DFT results

Q: What does LDA give for monoclinic Zn2HgCdSe3S (space group Pm)?
A: The enthalpy of mixing ΔH_mix from the Pm end members CdHgZn2S4 and CdHgZn2Se4 is 15.31 meV atom⁻¹.